Calculated properties

When H_i near the SiO₂/4H-SiC(11̄00) interface (5.6 Å into the 4H-SiC from interface 2, bonded to 1 C at charge +1, bonded to 4 Si at charge -1) is calculated with HSE06 (remark: one site in one model; shallow levels aren't counted), the trap charge state in equilibrium with E_F at E_v of 4H-SiC is 1 e and the q at E_F = E_CBM (4H-SiC) is -1 e. When interstitial C near the interface of Al2O3 on 4H-SiC(0001) (0.6 Å into the amorphous Al2O3 from interface 2, the C face, (000-1), of 4H-SiC against Al2O3, bonded to 1 C + 1 O at charge +2, bonded to 1 Al + 1 C + 1 O at charge -4) is calculated with HISS (remark: one site in one model; shallow levels aren't counted; includes a wider rearrangement of the stack), the trap charge state in equilibrium with E_F at E_v of 4H-SiC is 0.00 e and the q at E_F = E_CBM (4H-SiC) is -4 e.